Calculated properties

formula & space group & functional & highest Bi-209 NQR transition frequency [MHz] \\
\hline
Ca$_4$Bi$_2$O & I4/mmm & r2SCAN+rVV10 & 9.20 \\
CaBi2O5 & Pbca & r2SCAN+rVV10 & 86.6 \\